a-GaZnO (Ga:Zn = 1:5), O atom (neighbours Zn at 2.00 Å (which has 4 O), Zn at 2.01 Å (4 O), Zn at 2.03 Å (4 O), Zn at 2.07 Å (4 O)), defect-free, quenched sample 1, 1 eV broadening, energy scale calibrated to ZnO's measured peak by LAK with a full core hole on r2SCAN geometries (remark: such values missed their lab check; a learned potential made the glass) => onset of the O K-edge absorption (where the cross-section reaches 0.25 Mb) 531.50 eV, centroid of the O K-edge absorption (over 528 to 548 eV) 538.41 eV, peak energy of the O K-edge absorption (1st of 2 peaks) 534.0 eV, peak energy of the O K-edge absorption (2nd of 2 peaks) 537.3 eV
a-InGaO (In:Ga = 1:5), O atom (neighbours Ga at 1.90 Å (which has 4 O), Ga at 1.93 Å (4 O), Ga at 1.98 Å (4 O); 3.88 Å from the defect) at an O vacancy (charge +2; the missing O was bonded to 3 Ga; nearest metals Ga at 2.0 Å, Ga at 2.1 Å, Ga at 2.5 Å, In at 3.0 Å and Ga at 3.3 Å), 1 eV broadening, energy scale calibrated to ZnO's measured peak by r2SCAN with a full core hole (remark: such values missed their lab check; a learned potential made the glass) => onset of the O K-edge absorption (where the cross-section reaches 0.25 Mb) 532.94 eV, centroid of the O K-edge absorption (over 528 to 548 eV) 538.54 eV, peak energy of the O K-edge absorption (1st of 3 peaks) 534.4 eV, peak energy of the O K-edge absorption (2nd of 3 peaks) 536.4 eV, peak energy of the O K-edge absorption (3rd of 3 peaks) 538.7 eV
underdense amorphous InGaZnO4 of density 5.24 g/cm³, O atom (neighbours Ga at 1.86 Å (which has 4 O), Ga at 1.86 Å (4 O), Ga at 1.88 Å (4 O)), defect-free, quenched sample 7, 1 eV broadening, energy scale calibrated to ZnO's measured peak by r2SCAN with half a core hole (remark: such values missed their lab check; a learned potential made the glass) => onset of the O K-edge absorption (where the cross-section reaches 0.25 Mb) 533.13 eV, centroid of the O K-edge absorption (over 528 to 548 eV) 539.59 eV, peak energy of the O K-edge absorption (the only peak) 537.9 eV
amorphous Ga-Zn oxide (Ga:Zn = 2:1), O atom (neighbours Ga at 1.84 Å (which has 4 O), Ga at 1.87 Å (4 O), Ga at 2.05 Å (5 O), Zn at 2.37 Å (6 O)), defect-free, quenched sample 3, 1 eV broadening, energy scale calibrated to ZnO's measured peak by r2SCAN with half a core hole (remark: such values missed their lab check; a learned potential made the glass) => onset of the O K-edge absorption (where the cross-section reaches 0.25 Mb) 533.16 eV, centroid of the O K-edge absorption (over 528 to 548 eV) 539.24 eV, peak energy of the O K-edge absorption (1st of 2 peaks) 536.5 eV, peak energy of the O K-edge absorption (2nd of 2 peaks) 540.1 eV
amorphous In-Ga-Zn-O (In:Ga:Zn = 2:3:1), O atom (neighbours Ga at 1.83 Å (which has 4 O), Ga at 1.91 Å (5 O), Zn at 1.91 Å (4 O); 1.79 Å from the defect) at an O vacancy (charge +2; the missing O was bonded to 1 In, 1 Ga and 1 Zn; nearest metals Zn at 1.7 Å, Ga at 1.9 Å, In at 2.3 Å, Ga at 3.5 Å and Ga at 3.8 Å), 1 eV broadening, energy scale calibrated to ZnO's measured peak by LAK with a full core hole on r2SCAN geometries (remark: such values missed their lab check; a learned potential made the glass) => onset of the O K-edge absorption (where the cross-section reaches 0.25 Mb) 532.21 eV, centroid of the O K-edge absorption (over 528 to 548 eV) 538.66 eV, peak energy of the O K-edge absorption (1st of 3 peaks) 534.9 eV, peak energy of the O K-edge absorption (2nd of 3 peaks) 538.0 eV, peak energy of the O K-edge absorption (3rd of 3 peaks) 546.4 eV
amorphous In-Ga-Zn-O (In:Ga:Zn = 1:3:2), O atom (of those within 4 Å) whose 1s level changes most at an O vacancy (charge +2) by r2SCAN with half a core hole (remark: such values missed their lab check; a learned potential made the glass; some sites include a lasting rearrangement of the glass) => onset of the O K-edge absorption (where the cross-section reaches 0.25 Mb, with 1 eV broadening, calibrated to ZnO's measured peak, mean over the 5 sites where it's bonded to 1 In and 2 Ga) 531.88 eV, onset of the O K-edge absorption (where the cross-section reaches 0.25 Mb, with 1 eV broadening, calibrated to ZnO's measured peak, mean over the 6 sites where it's bonded to 1 In, 2 Ga and 1 Zn) 532.27 eV, onset of the O K-edge absorption (where the cross-section reaches 0.25 Mb, with 1 eV broadening, calibrated to ZnO's measured peak, mean over the 3 sites where it's bonded to 1 In, 1 Ga and 1 Zn) 531.56 eV, onset of the O K-edge absorption (where the cross-section reaches 0.25 Mb, with 1 eV broadening, calibrated to ZnO's measured peak, mean over the 3 sites where it's bonded to 1 In, 1 Ga and 2 Zn) 532.21 eV, centroid of the O K-edge absorption (over 528 to 548 eV, with 1 eV broadening, calibrated to ZnO's measured peak, mean over 33 sites) 538.86 eV, centroid of the O K-edge absorption (over 528 to 548 eV, with 1 eV broadening, calibrated to ZnO's measured peak, lowest of 33 sites) 538.44 eV
amorphous In-Ga-Zn-O (In:Ga:Zn = 2:1:3), O atom (neighbours Zn at 2.03 Å (which has 4 O), In at 2.10 Å (5 O), Zn at 2.17 Å (5 O), In at 2.17 Å (6 O); 3.36 Å from the defect) at an O vacancy (charge 0; the missing O was bonded to 2 In and 2 Zn; nearest metals Zn at 1.4 Å, In at 1.8 Å, Zn at 1.9 Å, In at 2.5 Å and In at 3.5 Å), 1 eV broadening, energy scale calibrated to ZnO's measured peak by LAK with a full core hole on r2SCAN geometries (remark: such values missed their lab check; a learned potential made the glass) => onset of the O K-edge absorption (where the cross-section reaches 0.25 Mb) 531.47 eV, centroid of the O K-edge absorption (over 528 to 548 eV) 538.41 eV, peak energy of the O K-edge absorption (1st of 2 peaks) 533.3 eV, peak energy of the O K-edge absorption (2nd of 2 peaks) 539.4 eV
amorphous In-Ga-Zn-O (In:Ga:Zn = 2:1:1), mean spectrum of 8 random O atoms, defect-free, quenched sample 7, 1 eV broadening, energy scale calibrated to ZnO's measured peak by r2SCAN with a full core hole (remark: such values missed their lab check; a learned potential made the glass) => onset of the O K-edge absorption (where the cross-section reaches 0.25 Mb) 531.84 eV, centroid of the O K-edge absorption (over 528 to 548 eV) 538.43 eV, peak energy of the O K-edge absorption (1st of 2 peaks) 533.6 eV, peak energy of the O K-edge absorption (2nd of 2 peaks) 536.5 eV
a-InZnO (In:Zn = 2:1), O atom (neighbours Zn at 2.00 Å (which has 4 O), In at 2.07 Å (6 O), In at 2.15 Å (6 O), Zn at 2.16 Å (5 O)), defect-free, quenched sample 8, 1 eV broadening, energy scale calibrated to ZnO's measured peak by LAK with a full core hole on r2SCAN geometries (remark: such values missed their lab check; a learned potential made the glass) => onset of the O K-edge absorption (where the cross-section reaches 0.25 Mb) 531.48 eV, centroid of the O K-edge absorption (over 528 to 548 eV) 538.45 eV, peak energy of the O K-edge absorption (1st of 3 peaks) 534.2 eV, peak energy of the O K-edge absorption (2nd of 3 peaks) 538.6 eV, peak energy of the O K-edge absorption (3rd of 3 peaks) 545.4 eV
a-GaZnO (Ga:Zn = 1:1), O atom (of a hydroxyl; neighbours Zn at 1.96 Å (which has 4 O), Zn at 2.04 Å (4 O), Zn at 2.12 Å (4 O); H at 0.979 Å; 0.98 Å from the defect) at interstitial H (charge +1; as a hydroxyl; nearest metals Zn at 2.4 Å, Zn at 2.4 Å, Zn at 2.6 Å, Ga at 2.7 Å and Zn at 2.7 Å), 1 eV broadening, energy scale calibrated to ZnO's measured peak by LAK with a full core hole on r2SCAN geometries (remark: such values missed their lab check; a learned potential made the glass; includes a lasting rearrangement of the glass) => onset of the O K-edge absorption (where the cross-section reaches 0.25 Mb) 534.02 eV, centroid of the O K-edge absorption (over 528 to 548 eV) 539.35 eV, peak energy of the O K-edge absorption (1st of 3 peaks) 536.5 eV, peak energy of the O K-edge absorption (2nd of 3 peaks) 538.2 eV, peak energy of the O K-edge absorption (3rd of 3 peaks) 543.3 eV
a-GaZnO (Ga:Zn = 1:2), hydroxyl's O at interstitial H (charge +1) by LAK with a full core hole on r2SCAN geometries (remark: such values missed their lab check; a learned potential made the glass; most sites include a lasting rearrangement of the glass) => onset of the O K-edge absorption (where the cross-section reaches 0.25 Mb, with 1 eV broadening, calibrated to ZnO's measured peak, mean over the 3 sites where it's bonded to 2 Zn) 533.37 eV, onset of the O K-edge absorption (where the cross-section reaches 0.25 Mb, with 1 eV broadening, calibrated to ZnO's measured peak, mean over the 9 sites where it's bonded to 3 Zn) 533.71 eV, centroid of the O K-edge absorption (over 528 to 548 eV, with 1 eV broadening, calibrated to ZnO's measured peak, mean over 27 sites) 539.45 eV, centroid of the O K-edge absorption (over 528 to 548 eV, with 1 eV broadening, calibrated to ZnO's measured peak, lowest of 27 sites) 538.59 eV, centroid of the O K-edge absorption (over 528 to 548 eV, with 1 eV broadening, calibrated to ZnO's measured peak, highest of 27 sites) 539.95 eV, scatter (1σ) of the centroid of the O K-edge absorption (over 27 sites) 0.31 eV
amorphous Ga2O3, O atom (neighbours Ga at 1.86 Å (which has 5 O), Ga at 1.88 Å (4 O), Ga at 2.01 Å (4 O); 2.1 Å from the defect) at an O vacancy (charge +2; the missing O was bonded to 3 Ga; nearest metals Ga at 1.9 Å, Ga at 2.2 Å, Ga at 2.9 Å, Ga at 3.0 Å and Ga at 3.2 Å), 1 eV broadening, energy scale calibrated to ZnO's measured peak by r2SCAN with a full core hole (remark: such values missed their lab check; a learned potential made the glass; includes a lasting rearrangement of the glass) => onset of the O K-edge absorption (where the cross-section reaches 0.25 Mb) 532.71 eV, centroid of the O K-edge absorption (over 528 to 548 eV) 538.67 eV, peak energy of the O K-edge absorption (1st of 5 peaks) 533.8 eV, peak energy of the O K-edge absorption (2nd of 5 peaks) 536.4 eV, peak energy of the O K-edge absorption (3rd of 5 peaks) 538.0 eV, peak energy of the O K-edge absorption (4th of 5 peaks) 539.9 eV
amorphous In-Ga-Zn-O (In:Ga:Zn = 2:1:2), O atom (neighbours Ga at 1.89 Å (which has 5 O), Zn at 1.90 Å (4 O), Zn at 1.91 Å (5 O); 3.95 Å from the defect) at an O vacancy (charge 0; the missing O was bonded to 1 In and 3 Zn; nearest metals Zn at 1.5 Å, In at 1.9 Å, Zn at 2.3 Å, Zn at 2.5 Å and Zn at 3.7 Å), 1 eV broadening, energy scale calibrated to ZnO's measured peak by r2SCAN with a full core hole (remark: such values missed their lab check; a learned potential made the glass) => onset of the O K-edge absorption (where the cross-section reaches 0.25 Mb) 531.92 eV, centroid of the O K-edge absorption (over 528 to 548 eV) 538.96 eV, peak energy of the O K-edge absorption (1st of 4 peaks) 534.6 eV, peak energy of the O K-edge absorption (2nd of 4 peaks) 536.0 eV, peak energy of the O K-edge absorption (3rd of 4 peaks) 538.7 eV, peak energy of the O K-edge absorption (4th of 4 peaks) 541.2 eV
amorphous In-Ga-Zn oxide (In:Ga:Zn = 1:4:1), O atom (neighbours Ga at 1.93 Å (which has 4 O), Zn at 1.97 Å (4 O), In at 2.24 Å (5 O), In at 2.25 Å (4 O); 2.79 Å from the defect) at an O vacancy (charge 0; the missing O was bonded to 1 In and 2 Ga; nearest metals In at 1.1 Å, Ga at 1.5 Å, Ga at 3.2 Å, Ga at 3.3 Å and Ga at 3.4 Å), 1 eV broadening, energy scale calibrated to ZnO's measured peak by r2SCAN with a full core hole (remark: such values missed their lab check; a learned potential made the glass; includes a lasting rearrangement of the glass) => onset of the O K-edge absorption (where the cross-section reaches 0.25 Mb) 531.88 eV, centroid of the O K-edge absorption (over 528 to 548 eV) 538.55 eV, peak energy of the O K-edge absorption (1st of 4 peaks) 533.1 eV, peak energy of the O K-edge absorption (2nd of 4 peaks) 534.6 eV, peak energy of the O K-edge absorption (3rd of 4 peaks) 538.1 eV, peak energy of the O K-edge absorption (4th of 4 peaks) 541.5 eV
amorphous In-Ga-Zn-O (In:Ga:Zn = 1:2:1), O atom (neighbours Ga at 1.75 Å (which has 3 O), Zn at 1.98 Å (4 O), In at 2.25 Å (6 O); 3.41 Å from the defect) at an O vacancy (charge +2; the missing O was bonded to 2 In and 1 Ga; nearest metals Ga at 2.4 Å, In at 2.4 Å, In at 2.4 Å, Zn at 3.0 Å and In at 3.6 Å), 1 eV broadening, energy scale calibrated to ZnO's measured peak by LAK with a full core hole on r2SCAN geometries (remark: such values missed their lab check; a learned potential made the glass) => onset of the O K-edge absorption (where the cross-section reaches 0.25 Mb) 530.28 eV, centroid of the O K-edge absorption (over 528 to 548 eV) 538.18 eV, peak energy of the O K-edge absorption (1st of 4 peaks) 530.8 eV, peak energy of the O K-edge absorption (2nd of 4 peaks) 534.6 eV, peak energy of the O K-edge absorption (3rd of 4 peaks) 537.9 eV, peak energy of the O K-edge absorption (4th of 4 peaks) 543.9 eV
a-GaZnO (Ga:Zn = 5:1), O atom (neighbours Ga at 1.86 Å (which has 4 O), Ga at 1.89 Å (5 O), Zn at 2.04 Å (4 O)), defect-free, quenched sample 2, 1 eV broadening, energy scale calibrated to ZnO's measured peak by LAK with a full core hole on r2SCAN geometries (remark: such values missed their lab check; a learned potential made the glass) => onset of the O K-edge absorption (where the cross-section reaches 0.25 Mb) 532.41 eV, centroid of the O K-edge absorption (over 528 to 548 eV) 538.34 eV, peak energy of the O K-edge absorption (1st of 2 peaks) 534.0 eV, peak energy of the O K-edge absorption (2nd of 2 peaks) 540.5 eV
a-InGaO (In:Ga = 3:1), O atom (neighbours Ga at 1.86 Å (which has 4 O), In at 2.07 Å (6 O), In at 2.09 Å (6 O); 2.92 Å from the defect) at an O vacancy (charge +2; the missing O was bonded to 4 In; nearest metals In at 2.5 Å, In at 2.6 Å, In at 2.7 Å, In at 2.8 Å and Ga at 2.9 Å), 1 eV broadening, energy scale calibrated to ZnO's measured peak by r2SCAN with half a core hole (remark: such values missed their lab check; a learned potential made the glass) => onset of the O K-edge absorption (where the cross-section reaches 0.25 Mb) 531.83 eV, centroid of the O K-edge absorption (over 528 to 548 eV) 538.95 eV, peak energy of the O K-edge absorption (1st of 3 peaks) 534.0 eV, peak energy of the O K-edge absorption (2nd of 3 peaks) 536.4 eV, peak energy of the O K-edge absorption (3rd of 3 peaks) 539.3 eV
amorphous In-Zn oxide (In:Zn = 1:2), O atom (neighbours Zn at 2.02 Å (which has 4 O), Zn at 2.06 Å (4 O), Zn at 2.09 Å (4 O), In at 2.12 Å (5 O); 2.34 Å from the defect) at an O vacancy (charge +2; the missing O was bonded to 3 In and 2 Zn; nearest metals Zn at 2.2 Å, In at 2.4 Å, In at 2.4 Å, Zn at 2.4 Å and In at 2.6 Å), 1 eV broadening, energy scale calibrated to ZnO's measured peak by r2SCAN with a full core hole (remark: such values missed their lab check; a learned potential made the glass) => onset of the O K-edge absorption (where the cross-section reaches 0.25 Mb) 531.71 eV, centroid of the O K-edge absorption (over 528 to 548 eV) 538.53 eV, peak energy of the O K-edge absorption (1st of 2 peaks) 533.8 eV, peak energy of the O K-edge absorption (2nd of 2 peaks) 544.7 eV
amorphous In-Ga-Zn-O (In:Ga:Zn = 3:2:1), O atom (neighbours Ga at 1.85 Å (which has 4 O), Ga at 1.97 Å (5 O), In at 2.25 Å (6 O), In at 2.63 Å (6 O)), defect-free, quenched sample 3, 1 eV broadening, energy scale calibrated to ZnO's measured peak by r2SCAN with half a core hole (remark: such values missed their lab check; a learned potential made the glass) => onset of the O K-edge absorption (where the cross-section reaches 0.25 Mb) 532.34 eV, centroid of the O K-edge absorption (over 528 to 548 eV) 538.64 eV, peak energy of the O K-edge absorption (1st of 2 peaks) 534.5 eV, peak energy of the O K-edge absorption (2nd of 2 peaks) 539.1 eV
amorphous In-Ga-Zn oxide (In:Ga:Zn = 1:1:2), O atom (neighbours Zn at 1.97 Å (which has 4 O), Zn at 2.03 Å (4 O), In at 2.08 Å (5 O), In at 2.15 Å (5 O)), defect-free, quenched sample 8, 1 eV broadening, energy scale calibrated to ZnO's measured peak by LAK with a full core hole on r2SCAN geometries (remark: such values missed their lab check; a learned potential made the glass) => onset of the O K-edge absorption (where the cross-section reaches 0.25 Mb) 531.61 eV, centroid of the O K-edge absorption (over 528 to 548 eV) 538.54 eV, peak energy of the O K-edge absorption (1st of 3 peaks) 534.4 eV, peak energy of the O K-edge absorption (2nd of 3 peaks) 538.5 eV, peak energy of the O K-edge absorption (3rd of 3 peaks) 543.0 eV
amorphous In-Ga-Zn oxide (In:Ga:Zn = 4:1:1), O atom (neighbours In at 2.06 Å (which has 5 O), Zn at 2.13 Å (5 O), In at 2.15 Å (6 O), In at 2.29 Å (7 O)), defect-free, quenched sample 7, 1 eV broadening, energy scale calibrated to ZnO's measured peak by r2SCAN with a full core hole (remark: such values missed their lab check; a learned potential made the glass) => onset of the O K-edge absorption (where the cross-section reaches 0.25 Mb) 531.45 eV, centroid of the O K-edge absorption (over 528 to 548 eV) 538.53 eV, peak energy of the O K-edge absorption (1st of 2 peaks) 533.7 eV, peak energy of the O K-edge absorption (2nd of 2 peaks) 538.5 eV
a-InZnO (In:Zn = 1:3), hydroxyl's O at interstitial H (charge +1) by r2SCAN with a full core hole (remark: such values missed their lab check; a learned potential made the glass; some sites include a lasting rearrangement of the glass) => onset of the O K-edge absorption (where the cross-section reaches 0.25 Mb, with 1 eV broadening, calibrated to ZnO's measured peak, mean over 31 sites) 533.41 eV, onset of the O K-edge absorption (where the cross-section reaches 0.25 Mb, with 1 eV broadening, calibrated to ZnO's measured peak, lowest of 31 sites) 532.90 eV, onset of the O K-edge absorption (where the cross-section reaches 0.25 Mb, with 1 eV broadening, calibrated to ZnO's measured peak, highest of 31 sites) 533.90 eV, scatter (1σ) of the onset of the O K-edge absorption (over 31 sites) 0.26 eV, onset of the O K-edge absorption (where the cross-section reaches 0.25 Mb, with 1 eV broadening, calibrated to ZnO's measured peak, mean over the 6 sites where it's bonded to 2 In and 1 Zn) 533.23 eV, onset of the O K-edge absorption (where the cross-section reaches 0.25 Mb, with 1 eV broadening, calibrated to ZnO's measured peak, mean over the 4 sites where it's bonded to 1 In and 1 Zn) 533.07 eV
amorphous In-Ga-Zn-O (In:Ga:Zn = 3:1:1), O atom (of a hydroxyl; neighbours Ga at 1.88 Å (which has 4 O), Zn at 2.15 Å (5 O), In at 2.32 Å (6 O); H at 1.023 Å; 1.02 Å from the defect) at interstitial H (charge +1; as a hydroxyl; nearest metals In at 2.5 Å, Ga at 2.6 Å, Zn at 2.6 Å, In at 2.6 Å and In at 2.7 Å), 1 eV broadening, energy scale calibrated to ZnO's measured peak by r2SCAN with half a core hole (remark: such values missed their lab check; a learned potential made the glass) => onset of the O K-edge absorption (where the cross-section reaches 0.25 Mb) 533.88 eV, centroid of the O K-edge absorption (over 528 to 548 eV) 540.58 eV, peak energy of the O K-edge absorption (1st of 3 peaks) 536.9 eV, peak energy of the O K-edge absorption (2nd of 3 peaks) 539.4 eV, peak energy of the O K-edge absorption (3rd of 3 peaks) 543.0 eV
amorphous In-Ga-Zn-O (In:Ga:Zn = 4:2:3), O atom (neighbours Zn at 1.93 Å (which has 5 O), In at 2.06 Å (6 O), In at 2.07 Å (5 O)), defect-free, quenched sample 5, 1 eV broadening, energy scale calibrated to ZnO's measured peak by LAK with a full core hole on r2SCAN geometries (remark: such values missed their lab check; a learned potential made the glass) => onset of the O K-edge absorption (where the cross-section reaches 0.25 Mb) 531.54 eV, centroid of the O K-edge absorption (over 528 to 548 eV) 538.44 eV, peak energy of the O K-edge absorption (1st of 3 peaks) 533.0 eV, peak energy of the O K-edge absorption (2nd of 3 peaks) 536.0 eV, peak energy of the O K-edge absorption (3rd of 3 peaks) 538.3 eV